DFT results

1. Ag2PbGeO4 (P-6m2, no. 187), lattice parameters set to Ag2PbSnO4 values: r2SCAN meta-GGA mean distance to the nearest neighbour 2.109 Å, mean distance from the Ge site to its 2 nearest neighbours 1.743 Å
2. SrRh4P3 (P4/mmm, no. 123), applied [110]–[001] shear of +3.6%: r2SCAN meta-GGA mean distance to the nearest neighbour 2.426 Å, shortest distance from P to its first shell of neighbours 2.310 Å, longest distance from P to its first shell of neighbours 2.434 Å
3. HfTiO4 (Cmmm), on the lattice of HfGeO4: HSE06 hybrid DFT mean distance to the nearest neighbour 1.944 Å, mean distance from the Ti site to its 6 nearest neighbours 1.945 Å
4. C10H6Cl2AgI4N2 (P-1, no. 2), lattice parameters set to C10H6Cl2CuI4N2 values: r2SCAN+D3(BJ) mean distance to the nearest neighbour 1.462 Å, mean distance from the Ag site to its 2 nearest neighbours 2.149 Å
5. Ni2Pd2Sn3 (Amm2, no. 38), lattice parameters set to Ni2Cu2Sn3 values: DFT (PBEsol) mean distance to the nearest neighbour 2.589 Å, mean distance from the Pd site to its first shell of neighbours 2.712 Å
6. CdPb4S5 (I4/mmm, no. 139), +2% [100] uniaxial strain, lateral dimensions fixed: HSE06 hybrid DFT mean distance to the nearest neighbour 2.710 Å, shortest distance from S to its first shell of neighbours 2.584 Å, longest distance from S to its first shell of neighbours 3.317 Å
7. RbIBr2 (R-3m), on the lattice of KIBr2: HSE06 hybrid DFT mean distance to the nearest neighbour 2.859 Å, mean distance from the Rb site to its 6 nearest neighbours 3.377 Å
8. PbMgAsO4F (C2/c, no. 15), lattice parameters set to CaMgAsO4F values: HSE06 hybrid DFT mean distance to the nearest neighbour 1.824 Å, mean distance from the Pb site to its 7 nearest neighbours 2.541 Å
9. Ta2MoO8 (Cmm2, no. 35), applied [010]–[001] shear of +6.75%: r2SCAN meta-GGA (remark: doubtful: the cells may differ in a second way, such as a distortion that only some of them made, so their differences needn't come from the stated change) mean distance to the nearest neighbour 1.866 Å
10. Hf2MnCo3 (R-3m), -1.5% biaxial strain in the (0001) plane, other dimensions held: DFT (PBEsol) mean distance to the nearest neighbour 2.499 Å, shortest distance from Hf to its first shell of neighbours 2.762 Å, longest distance from Hf to its first shell of neighbours 2.929 Å
11. Zn3Hg2STe4 (R3m, no. 160), lattice parameters set to Cd3Hg2STe4 values: DFT (PBEsol) mean distance to the nearest neighbour 2.704 Å, mean distance from the Zn site to its 4 nearest neighbours 2.724 Å
12. LaCoIn5 (P4/mmm, no. 123), applied [100]–[001] shear of +0.75%: r2SCAN meta-GGA mean distance to the nearest neighbour 2.877 Å, shortest distance from Co to its first shell of neighbours 2.711 Å, longest distance from Co to its first shell of neighbours 2.734 Å
13. Cr2TaZrC4 (P2/m, no. 10), lattice parameters set to Cr2TaNbC4 values: r2SCAN meta-GGA mean distance to the nearest neighbour 2.130 Å, mean distance from the Zr site to its 6 nearest neighbours 2.248 Å
14. Lu3SiN (Cmcm, no. 63), lattice parameters set to Y3SiN values: DFT (PBEsol) mean distance to the nearest neighbour 2.508 Å, mean distance from the Lu site to its 2 nearest neighbours 2.406 Å
15. Ti3Mo5 (P4/mmm, no. 123), lattice parameters set to Ti3Co5 values: r2SCAN meta-GGA mean distance to the nearest neighbour 2.544 Å, mean distance from the Mo site to its 14 nearest neighbours 2.722 Å
16. Zn3CdHgSeTe4 (Pm), +3% uniaxial strain along [010], other dimensions held: r2SCAN meta-GGA mean distance to the nearest neighbour 2.656 Å, shortest distance from Hg to its first shell of neighbours 2.798 Å, longest distance from Hg to its first shell of neighbours 2.831 Å
17. SnMoS4, sheet, +3.2% biaxial strain in its plane: r2SCAN meta-GGA mean distance to the nearest neighbour 2.443 Å, height between the outermost atoms 3.146 Å, shortest distance from Sn to its first shell of neighbours 2.626 Å, longest distance from Sn to its first shell of neighbours 2.845 Å
18. InAl3P2As2 (Cmm2), on the lattice of GaAl3P2As2: HSE06 hybrid DFT mean distance to the nearest neighbour 2.382 Å, mean distance from the In site to its 4 nearest neighbours 2.518 Å
19. Ba3Sc4O9 (R-3, no. 148), -2% (0001) biaxial strain: DFT (PBEsol) (remark: doubtful: the cell's symmetry or starting geometry may have kept it from a lower structure) mean distance to the nearest neighbour 2.166 Å, shortest distance from Sc to its first shell of neighbours 2.038 Å, longest distance from Sc to its first shell of neighbours 2.203 Å
20. VFeIrNi (Pmmm, no. 47), biaxially strained by +1% in the (001) plane, cell otherwise fixed: DFT (PBEsol) (remark: doubtful) mean distance to the nearest neighbour 2.573 Å, shortest distance from V to its first shell of neighbours 2.573 Å, longest distance from V to its first shell of neighbours 2.592 Å
21. Y6WS12 (R-3, no. 148), biaxially strained by -2.4% in the (0001) plane, cell otherwise fixed: HSE06 hybrid DFT mean distance to the nearest neighbour 2.513 Å, shortest distance from Y to its first shell of neighbours 2.600 Å, longest distance from Y to its first shell of neighbours 2.976 Å
22. PdRu5Ge3 (Amm2), on the lattice of PdPt5Ge3: DFT (PBEsol) mean distance to the nearest neighbour 2.512 Å, mean distance from the Ru site to its first shell of neighbours 2.692 Å
23. C10O10Mn2 (C2/c, no. 15), lattice parameters set to C10O10Tc2 values: r2SCAN+rVV10 mean distance to the nearest neighbour 1.203 Å, mean distance from the Mn site to its 5 nearest neighbours 1.828 Å
24. MnFeZn4 (Immm), +3.38% shear strain between [100] and [001]: DFT (PBEsol) mean distance to the nearest neighbour 2.456 Å, shortest distance from Zn to its first shell of neighbours 2.373 Å, longest distance from Zn to its first shell of neighbours 2.762 Å